HgZnTe2 in P-4m2, -4.5% uniaxial strain along [001] / PBE (remark: without LO-TO splitting) / maximum zone-center phonon frequency (no LO-TO splitting) 162 cm-1
YInGa2O6 in P-3m1, lattice parameters set to ScInGa2O6 values / HSE06 / calculated Eg^dir 4.301 eV